formula & symmetry & functional & mass density [g cm⁻³] & energy relative to the most stable decomposition products [meV per atom] & energy of cohesion [eV per atom] & density of states at the Fermi energy [per eV per atom] \\
\hline
CeMgNi4 & F-43m & r2SCAN & 7.86 & -48 & 4.38 & 0.28 \\